Calculated properties

PET-MAD-S 1.6 (machine-learned potential) predicts that Ti3AlGe in Pm-3m (remark: without LO-TO splitting) has a highest-frequency Γ mode without LO–TO splitting of 492 cm^-1.
r2SCAN predicts that B2 ScRu in Pm-3m has a N(E) within ~0.2 eV of E_F of 0.796 states/eV per atom, an avg. Fermi velocity v_F of 5.887 10⁵ m/s, a direction-averaged Drude plasma frequency of 7.606 eV and a (ρλ)_avg over directions of 6.510 10⁻¹⁶ Ω m².
PBEsol predicts that La2Se3 in P-3m1 (remark: without LO-TO splitting) has a highest-frequency Γ mode without LO–TO splitting of 175 cm^-1.
PBEsol gives zincblende BAs (uniaxially strained by +4.5% along [111]) a direction-averaged hole mass m_h (harmonic mean) of 0.241 m0, a modulus of rigidity (Hill average) of 121.4 GPa, a Young's modulus E in the Hill approximation of 271.9 GPa, a total energy per atom referenced to zero strain of 26.26 meV per atom and a uniaxial normal stress (compression negative) of 13.40 GPa. In experiments on unstrained BAs (cubic, F-43m), the Young's modulus is 388 GPa (single crystal). In experiments on unstrained BAs (zincblende, F-43m), the shear modulus is 128 GPa (single crystal, averaged).